DFT results

| crystal | case | functional | remark | result |
|---|---|---|---|---|
| amorphous InGaZnO4 (cooled at 3 K/ps) | In atom (neighbours O at 2.01, 2.02, 2.12, 2.33 and 2.43 Å; nearest metal In at 3.14 Å; 3.89 Å from the defect) at interstitial H (charge +1; as a hydroxyl; nearest metals Ga at 2.3 Å, Ga at 2.6 Å, In at 2.8 Å, Zn at 2.9 Å and In at 3.0 Å) | HSE06 on r2SCAN geometries | such values missed their lab check, which had only other elements; a learned potential made the glass; includes a lasting rearrangement of the glass; the sign means little, as η is near 1 | ¹¹⁵In quadrupole coupling C_Q (eQV_zz/h) -327 MHz; ηQ 0.96 |
| amorphous In-Ga-O with In:Ga = 3:1 | In atom (bonded to 6 O; 3.04 Å from the defect) at interstitial H (charge +1; as a hydroxyl; nearest metals Ga at 2.5 Å, In at 2.6 Å, In at 2.9 Å, In at 3.0 Å and In at 3.1 Å) | LAK on r2SCAN geometries | such values missed their lab check, which had only other elements; a learned potential made the glass | ¹¹⁵In quadrupole coupling C_Q (eQV_zz/h) -305 MHz |
| amorphous In-Zn-O with In:Zn = 2:1 | In atom (bonded to 5 O; 3.28 Å from the defect) at interstitial H (charge +1; as a hydroxyl; nearest metals Zn at 2.4 Å, In at 2.5 Å, Zn at 2.5 Å, In at 2.9 Å and Zn at 3.1 Å) | LAK on r2SCAN geometries | such values missed their lab check, which had only other elements; a learned potential made the glass | ¹¹⁵In quadrupole coupling C_Q (eQV_zz/h) 148 MHz |
| amorphous phase of In-Ga-Zn-O with 1:2:1 cation stoichiometry | In atom (bonded to 5 O; 3.55 Å from the defect) at an O vacancy with one H 3.9 Å away (charge -1; as H on metal; the missing O was bonded to 1 In, 2 Ga and 1 Zn; the metals nearest to the vacant site are Ga at 1.8 Å, In at 2.0 Å, In at 2.2 Å, Zn at 2.5 Å and In at 3.2 Å) | HSE06 on r2SCAN geometries | such values missed their lab check, which had only other elements; a learned potential made the glass; the structure isn't a minimum in HSE06; metals trap two of the electrons, and in HSE06 such forms are almost never as stable as charge +1 | ¹¹⁵In quadrupole coupling C_Q (eQV_zz/h) 330 MHz |
| amorphous In-Ga-Zn oxide (In:Ga:Zn = 2:3:1) | In atom (bonded to 5 O at 2.07 to 2.17 Å) (the higher in coupling of 2 such), defect-free, quenched sample 5 | r2SCAN | such values missed their lab check, which had only other elements; a learned potential made the glass | ¹¹⁵In quadrupole coupling C_Q (eQV_zz/h) 150 MHz; ηQ 0.29 |
| amorphous In-Ga-O with In:Ga = 1:2 | In atom (bonded to 7 O at 2.16 to 2.32 Å), defect-free, quenched sample 6 | HSE06 on r2SCAN geometries | such values missed their lab check, which had only other elements; a learned potential made the glass | ¹¹⁵In quadrupole coupling C_Q (eQV_zz/h) -72 MHz |
| amorphous In-Zn-O with In:Zn = 1:1 | In atom (bonded to 6 O at 2.12 to 2.26 Å), defect-free, quenched sample 6 | HSE06 on r2SCAN geometries | such values missed their lab check, which had only other elements; a learned potential made the glass | ¹¹⁵In quadrupole coupling C_Q (eQV_zz/h) -66 MHz |
| amorphous In-Ga-O with In:Ga = 2:1 | In atom (bonded to 6 O; 3.23 Å from the defect) at interstitial H (charge -1; as H on metal; nearest metals Ga at 1.8 Å, In at 1.9 Å, Ga at 2.5 Å, Ga at 2.9 Å and Ga at 3.1 Å) | HSE06 on r2SCAN geometries | such values missed their lab check, which had only other elements; a learned potential made the glass; usually not the lowest form at this charge | ¹¹⁵In quadrupole coupling C_Q (eQV_zz/h) -191 MHz |
| amorphous phase of In-Ga-Zn-O with 3:1:1 cation stoichiometry | In atom (bonded to 5 O; 3.57 Å from the defect) at an O vacancy holding two H (charge 0; as two H on metals; the missing O was bonded to 1 In and 2 Ga; nearest metals Ga at 2.0 Å, Ga at 2.2 Å, In at 2.7 Å, In at 3.4 Å and In at 3.6 Å) | LAK on r2SCAN geometries | such values missed their lab check, which had only other elements; a learned potential made the glass | ¹¹⁵In quadrupole coupling C_Q (eQV_zz/h) 85 MHz |
| amorphous phase of In-Ga-Zn-O with 5:1:6 cation stoichiometry | In atom (bonded to 5 O; 2.76 Å from the defect) at an O vacancy holding one H (charge +1; as H on metal; the missing O was bonded to 3 In and 1 Zn; nearest metals Zn at 2.0 Å, In at 2.3 Å, In at 2.4 Å, In at 2.8 Å and In at 2.8 Å) | LAK on r2SCAN geometries | such values missed their lab check, which had only other elements; a learned potential made the glass; the sign means little, as η is near 1 | ¹¹⁵In quadrupole coupling C_Q (eQV_zz/h) -151 MHz |
| amorphous In-Ga-Zn oxide (In:Ga:Zn = 2:1:3) | In atom (bonded to 5 O; 3.85 Å from the defect) at an O vacancy holding one H (charge -1; as H on metal; the missing O was bonded to 1 In and 3 Zn; nearest metals In at 1.6 Å, Zn at 2.0 Å, Zn at 2.0 Å, Zn at 2.2 Å and Zn at 3.1 Å) | LAK on r2SCAN geometries | such values missed their lab check, which had only other elements; a learned potential made the glass; it may ionize in a larger cell; metals trap two of the electrons, and in HSE06 such forms are almost never as stable as charge +1 | ¹¹⁵In quadrupole coupling C_Q (eQV_zz/h) 126 MHz |
| amorphous phase of In-Ga-Zn-O with 3:2:1 cation stoichiometry | In atom (bonded to 6 O at 2.03 to 2.54 Å), defect-free, quenched sample 7 | r2SCAN | such values missed their lab check, which had only other elements; a learned potential made the glass; the sign means little, as η is near 1 | ¹¹⁵In quadrupole coupling C_Q (eQV_zz/h) 178 MHz; ηQ 0.93 |